formula; symmetry; functional; largest spin moment within a sphere [μB]
NbCoRu; C2/m, monoclinic; r2SCAN; 1.35